First-principles data

Task: estimate the r²SCAN+U result for Fe3O14P4Pb (P2_1/c, no. 14).
Answer: theoretical bandgap 3.27 eV

Task: estimate the r2SCAN result for ScTi2Pt9 (P4/mmm).
Answer: 3d orbital population per Sc atom (occupied states) 1.8, centre of gravity of the occupied Sc 3d states with respect to the Fermi energy -3.39 eV, 3d orbital population per Ti atom (occupied states) 2.7, centre of gravity of the occupied Ti 3d states with respect to the Fermi energy -3.23 eV, 5d orbital population per Pt atom (occupied states) 9.0 and centre of gravity of the occupied Pt 5d states with respect to the Fermi energy -3.80 eV

Task: estimate the r2SCAN result for Ag4AlMg3 (I4/mmm, no. 139).
Answer: electric field gradient (EFG) V_zz at silver nuclei 1.49 ×10²¹ V/m², asymmetry parameter of the electric field gradient at Ag 0.93, electric field gradient (EFG) V_zz at aluminum nuclei 0.27 ×10²¹ V/m², asymmetry parameter of the electric field gradient at Al 0.00, absolute value of eQV_zz/h at the aluminum nucleus 0.960 MHz and highest Al NQR frequency 0.288 MHz

Task: estimate the r2SCAN result for F12Fr4Hg3Na (Im-3m, no. 229).
Answer: Hg magnetic moment 0.11 μ_B

Q: What does r²SCAN+rVV10 give for Bi4CaIn2Sr2 (C2/m, no. 12)?
A: The bare Drude plasma energy is 3.15 eV, the lowest principal unscreened plasma frequency is 1.42 eV, the lowest bulk plasmon energy is 11.21 eV, the percentage of solar radiation absorbed by an opaque slab is 54 %, the light transmittance τ_v of a 10 nm layer is 29 % and the hyperbolic bandwidth is 0.35 eV.

Task: estimate the r²SCAN + spin-orbit coupling result for Cd3PI2Cl (Pm).
Answer: spin-orbit-induced spin splitting in the valence band 0.00 meV, coefficient α of the SOC-induced valence-band spin splitting 0.06 eV Å, conduction-band spin splitting 4 meV and spin-splitting parameter α of the conduction band 0.29 eV Å

Q: What does r²SCAN+rVV10 give for Au3I8Pd (C2/m, no. 12)?
A: The E_form is -0.07 eV per atom.

Task: estimate the r2SCAN result for BaNi2Rh (R-3m, no. 166).
Answer: reflectivity (450 nm) 55 %, reflectivity (550 nm) 57 %, reflectivity (633 nm) 59 % and reflectivity (650 nm) 60 %

Q: What does HSE06 give for SrCeAg2Br8 (P-1)?
A: The theoretical bandgap is 1.52 eV.

Task: estimate the r2SCAN result for Y2V2Ge2C (I4/mmm).
Answer: 4p orbital population per Ge atom (occupied states) 3.2, centre of gravity of the occupied Ge 4p states with respect to the Fermi energy -2.68 eV, 2p orbital population per C atom (occupied states) 3.3 and centre of gravity of the occupied C 2p states with respect to the Fermi energy -3.82 eV

Q: What does r2SCAN give for InN2SiTi4 (P-6m2, no. 187)?
A: The interband imaginary permittivity ε″ at 0.5 eV is 68, the interband imaginary permittivity ε″ at 0.75 eV is 51, the interband imaginary permittivity ε″ at 1 eV is 34, the interband imaginary permittivity ε″ at 1.25 eV is 25, the interband imaginary permittivity ε″ at 1.5 eV is 21 and the interband imaginary permittivity ε″ at 2 eV is 22.

Q: What does r²SCAN+rVV10 give for C40H32N2O4 (P-1, no. 2)?
A: The electron DOS effective mass is 11 m0, the conduction band effective density of states N_c at 300 K is 9.5e+20 cm^-3, the energy offset of the second conduction band from the first is 0.01 eV, the hole effective mass m_p* is 4.6 m0, the m*_DOS,h is 6.1 m0 and the 300 K effective density of valence-band states N_V is 3.8e+20 cm^-3.

Q: What does r²SCAN+U give for VPO4·H2O (C2/c, no. 15)?
A: The electron effective mass in a direction tilted 18 degrees from the a axis is 2.6 m0, the m_e* along b is 4.4 m0 and the electron mass 18° off the ab-plane normal is 24 m0.

Q: What does r²SCAN+U give for CoF4Li2 (C2/m, no. 12)?
A: The Bader volume averaged over Li sites is 3.0 Å^3, the Bader volume averaged over Co sites is 8.9 Å^3 and the Bader volume averaged over F sites is 14.4 Å^3.

Q: What does HSE06 give for Li3La2NpS6 (C2/m)?
A: The theoretical bandgap is 1.96 eV.

Q: What does r2SCAN give for AlSn3Sr2 (Cm, no. 8)?
A: The bulk modulus B_0 is 39 GPa.

Q: What does r²SCAN+rVV10 give for lithium metaarsenite (P2_1/c, no. 14)?
A: The minimum arsenic–oxygen bond distance d_min is 1.71 Å and the minimum lithium–oxygen bond distance d_min is 1.92 Å.

Task: estimate the r2SCAN result for palmierite-type Ba3Nb2O8 (R-3m, no. 166).
Answer: 5p orbital population per Ba atom (occupied states) 6.0, band center ε_5p − E_VBM of occupied Ba states -10.04 eV, 4d orbital population per Nb atom (occupied states) 2.8, band center ε_4d − E_VBM of occupied Nb states -2.40 eV, 2p orbital population per O atom (occupied states) 5.0 and band center ε_2p − E_VBM of occupied O states -1.27 eV

Q: What does r2SCAN give for Gd3Pt4 (R-3, no. 148)?
A: The electric field gradient (EFG) V_zz at gadolinium nuclei is -5.86 ×10²¹ V/m², the asymmetry parameter of the electric field gradient at Gd is 0.51, the absolute value of eQV_zz/h at the gadolinium nucleus is 180 MHz and the highest Gd NQR frequency is 93.8 MHz.

Q: What does r²SCAN+rVV10 give for Na2BaCeBr8 (P2/m)?
A: The band center ε_4p − E_VBM of occupied Br states is -1.82 eV.

Q: What does HSE06 give for Cl4LiNa2Tl (Cmcm, no. 63)?
A: The theoretical minimum direct energy gap is 5.60 eV, the theoretical band gap including spin-orbit coupling is 4.90 eV and the theoretical direct band gap with SOC is 5.22 eV.

Task: estimate the r²SCAN+rVV10 shifted to the HSE06 gap result for EuGeK2Se5 (P2_1/c, no. 14).
Answer: theoretical E_onset − E_g 0.10 eV, optical absorption edge at 10 μm⁻¹ (direct transitions only) 1.87 eV, α_direct at λ = 589 nm 12 per μm and ideal solar cell efficiency for a 0.5 μm thick absorber with direct absorption only 24.3 %

Task: estimate the r²SCAN+rVV10 result for K2TiTeS2 (Cmcm).
Answer: minimum titanium–sulfur bond distance d_min 2.38 Å, minimum titanium–tellurium bond distance d_min 2.58 Å and minimum potassium–sulfur bond distance d_min 3.20 Å

Q: What does r2SCAN give for Ca3Ga2Zn9 (Immm, no. 71)?
A: The interband imaginary permittivity ε″ at 0.5 eV is 78, the interband imaginary permittivity ε″ at 0.75 eV is 81, the interband imaginary permittivity ε″ at 1 eV is 52, the interband imaginary permittivity ε″ at 1.25 eV is 32, the interband imaginary permittivity ε″ at 1.5 eV is 32 and the interband imaginary permittivity ε″ at 2 eV is 22.

Q: What does r2SCAN give for CoSc3Sn (P6_3/mmc, no. 194)?
A: The E_form is -0.42 eV per atom.

Q: What does r²SCAN+rVV10 give for BaAg2SiTe2Se2 (C2)?
A: The C46 is -1.5 GPa.

Q: What does r²SCAN + spin-orbit coupling give for Bi7F11O5 (C2, no. 5)?
A: The spin-orbit-induced spin splitting in the valence band is 20 meV, the conduction-band spin splitting is 44 meV and the spin-splitting parameter α of the conduction band is 0.28 eV Å.

Task: estimate the r²SCAN+rVV10 result for Ba5In4S7Te4 (Imm2, no. 44).
Answer: C44 9.3 GPa, C55 18.9 GPa and C66 24.3 GPa

Task: estimate the r2SCAN result for Rb4OsO4 (I4/m).
Answer: average QTAIM charge of Rb 0.82 e, average QTAIM charge of Os 1.52 e and average QTAIM charge of O -1.20 e

Q: What does r2SCAN give for Ag2GaS4Tl (I-4, no. 82)?
A: The electric field gradient (EFG) V_zz at thallium nuclei is -3.08 ×10²¹ V/m², the asymmetry parameter of the electric field gradient at Tl is 0.00, the electric field gradient (EFG) V_zz at gallium nuclei is 0.41 ×10²¹ V/m², the asymmetry parameter of the electric field gradient at Ga is 0.00, the absolute value of eQV_zz/h at the gallium nucleus is 1.70 MHz and the highest Ga NQR frequency is 0.849 MHz.

Task: estimate the r²SCAN+rVV10 result for As2BNaRb2 (C2/m, no. 12).
Answer: ΔE(VB1–VB2) 0.07 eV

Q: What does r2SCAN give for As7Ni12Yb2 (P-6, no. 174)?
A: The DOS at E_F is 0.78 per eV per atom.